DFT results

[HSE06] AuCuSn₂ (P1̄, #2), Sb on the Sn site (site 3 of 3), 1 out of 12: ΔE_sub = 0.14 eV
[r2SCAN] Y₄ScAs₅ (I4/m, #87), Ti on the Sc site, 1 out of 4: ΔE_sub = 1.70 eV
[r2SCAN] Nb₄WC₂N₃ (P3m1, #156), F on the C site (site 1 of 2), 1 out of 8: ΔE_sub = -2.33 eV
[PBEsol] In2Ga3Al3P8 (Pm), Si substituting for Al (site 2 of 3), 1 in 6: ΔE_sub = 1.63 eV
[PBEsol] TaCo₂Cu (P4/mmm, #123), Sc on the Ta site, 1 out of 8: ΔE_sub = -0.22 eV
[PBEsol] δ-Al₃Ni₂ (P3̄m1, #164), Sc on the Al site (6-fold site), 1 out of 18: ΔE_sub = 0.75 eV
[PET-OMAD-S (machine-learned potential)] Zr2Rh2Ag (P4/mbm), Nb substituting for Zr, 1 in 12: ΔE_sub = 1.04 eV
[LDA] CaMgLa₂ (P4/mmm, #123), Sr on the Ca site, 1 out of 8 (remark: doubtful: it includes the strain energy of another functional's geometry): ΔE_sub = 0.25 eV
[r2SCAN+D3(BJ)] BaSi₄O₉ (P6̄c2, #188), Br on the O site (2-fold site), 1 out of 18: ΔE_sub = 7.24 eV
[HSE06] Ti7GaN2 (Fm-3m), O substituting for N, 1 in 8 (remark: doubtful: it includes the strain energy of another functional's geometry): ΔE_sub = -1.64 eV
[r2SCAN] Cs₂LiIrBr₆ (P3̄m1, #164), Cl on the Br site, 1 out of 18: ΔE_sub = -0.32 eV
[r2SCAN] chalcopyrite CGSe, Fe on the Ga site, 1 out of 8: ΔE_sub = 0.99 eV
[PBEsol] Mg₂Cu₃Ga (P6₃/mmc, #194), Li on the Ga site, 1 out of 6: ΔE_sub = 0.96 eV
[PET-MAD-S 1.6 (machine-learned potential)] Pt₂B (P6₃/mmc, #194), Pb on the Pt site, 1 out of 16: ΔE_sub = 1.52 eV
[PBEsol] SnGe₁₁ (Pm, #6), P on the Ge site (site 1 of 11), 1 out of 44 (remark: doubtful): ΔE_sub = 0.40 eV
[HSE06] Hf2GeSb (R3m), Bi substituting for Sb, 1 in 13: ΔE_sub = 0.75 eV
[PBEsol] InAl₂NAs₂ (Cm, #8), S on the N site, 1 out of 6: ΔE_sub = -0.56 eV
[BLYP+D3(BJ)] LaAuSb (P6₃/mmc, #194), Pb on the Sb site, 1 out of 12 (remark: doubtful: it includes the strain energy of another functional's geometry): ΔE_sub = 1.01 eV
[r2SCAN] orthorhombic calcium titanium trioxide (Pnma, #62), Ce on the Ca site, 1 out of 8 (remark: doubtful: it includes the strain energy of another functional's geometry): ΔE_sub = -0.59 eV
[r2SCAN] Pd₂NiAg₃Sn₂ (Pm, #6), Pt on the Pd site (site 2 of 2), 1 out of 8: ΔE_sub = 0.13 eV
[r2SCAN] L12 PtNi₃ (Pm3̄m, #221), Pd on the Ni site, 1 out of 24: ΔE_sub = 0.28 eV
[r2SCAN] beta-B₃Si, Se on the Si site (site 1 of 2), 1 out of 16: ΔE_sub = 0.40 eV
[PBEsol] Y₂AgCu₄Ga₃ (C222, #21), Si on the Ga site (4-fold site), 1 out of 9: ΔE_sub = -0.09 eV
[MACE-MPA-0 (machine-learned potential)] perovskite YGaO₃, C on the O site (4-fold site), 1 out of 24: ΔE_sub = 7.78 eV